First-principles data

Li3InGa in R3m, neutral lithium-on-indium antisite, 35-atom host supercell, chemical potentials taken from the elemental phases | PW91 (remark: doubtful: it includes the strain energy of another functional's geometry) | defect formation energy: 0.49 eV
Ge7SeTe6 in R3, neutral germanium vacancy (site 3 of 3), 28-atom host supercell, chemical potentials taken from the elemental phases | PET-OMat-S (machine-learned potential) | defect formation energy: 0.35 eV
NaCuAs in P63/mmc, neutral Na vacancy, 24-atom cell, from the pure elements | r2SCAN (remark: doubtful: it includes the strain energy of another functional's geometry) | defect formation energy: 2.45 eV
BiSb3Se4Te2, neutral selenium vacancy (site 3 of 4) in a sheet, 20-atom host supercell, chemical potentials taken from the elemental phases | PBE (remark: doubtful: it includes the strain energy of another functional's geometry) | defect formation energy: 1.27 eV
BCT-ZnO, neutral zinc vacancy, zinc-rich, 32 atoms/cell | MACE-MPA-0 (machine-learned potential) | defect formation energy: 4.10 eV
ScIn2AlO6 in R3, neutral lithium in an interstitial position, 40-atom host supercell, chemical potentials taken from the elemental phases | LAK (remark: doubtful: it includes the strain energy of another functional's geometry) | defect formation energy: 0.91 eV
4H-ZnS, neutral zinc vacancy (site 1 of 2), biaxially strained by -1.5% in the (0001) plane, supercell of 32 atoms, zinc-rich | PBEsol (remark: doubtful) | defect formation energy: 3.83 eV
GaAlNAs in P3m1, neutral gallium-on-aluminum antisite (4-fold site), 32-atom host supercell, chemical potentials taken from the elemental phases | LDA (remark: doubtful: it includes the strain energy of another functional's geometry) | defect formation energy: 0.33 eV
Cd2ZnS3 in Imm2, neutral Cd-on-Zn antisite, 30-atom cell, from the pure elements | vdW-DF-cx (remark: doubtful: it includes the strain energy of another functional's geometry) | defect formation energy: 0.31 eV
Al5GaAs2Sb4 in C2, neutral antimony vacancy (next to 3 Al and 1 Ga), 36-atom host supercell, chemical potentials taken from the elemental phases | PBE (remark: doubtful: it includes the strain energy of another functional's geometry) | defect formation energy: 2.50 eV
In3Ga3PAs5 in Pmm2, neutral arsenic vacancy (site 2 of 3), 24-atom host supercell, chemical potentials taken from the elemental phases | MACE-MPA-0 (machine-learned potential) | defect formation energy: 2.24 eV
MgTiO3 in C2/m, neutral oxygen vacancy (3-fold site), 30-atom host supercell, chemical potentials taken from the elemental phases | PBEsol | defect formation energy: 6.23 eV
boehmite (HAlO2) in Cmc2_1, neutral hydrogen vacancy, 32-atom host supercell, chemical potentials taken from the elemental phases | vdW-DF-C09 (remark: doubtful: it includes the strain energy of another functional's geometry) | defect formation energy: 3.21 eV
ordered In0.5Al0.5As0.5Sb0.5 in P222_1, neutral aluminum vacancy, 32-atom host supercell, chemical potentials taken from the elemental phases | PBE | defect formation energy: 2.59 eV
ordered GaSe0.625S0.375 in P3m1, neutral interstitial gallium, 48-atom host supercell, chemical potentials taken from the elemental phases | PBE+D3(BJ) | defect formation energy: 1.66 eV
ordered AlP0.5Sb0.5 in R3m, neutral fluorine in an interstitial position, 28-atom host supercell, chemical potentials taken from the elemental phases | PBE+D3 (remark: doubtful: it includes the strain energy of another functional's geometry) | defect formation energy: -3.22 eV